First-principles data

tetragonal strontium rhodium silicide Sr$_3$RhSi in P4/nmm was studied in DFT-r2SCAN, where its total magnetic moment per atom equals 0.00 μ_B/atom.
tetragonal copper molybdenum selenide Cu$_2$MoSe$_4$ in I$\bar{4}$2m was studied in DFT-r2SCAN, where its total magnetic moment per atom equals 0.00 μ_B/atom.
HgIn$_2$S$_4$ thiospinel was studied in DFT-r2SCAN, where its total magnetic moment per atom equals 0.00 μ_B/atom.
Within r²SCAN+rVV10, rhombohedral sodium lutetium selenide NaLuSe$_2$ in R$\bar{3}$m is found to have a total magnetic moment per atom of 0.00 μ_B/atom.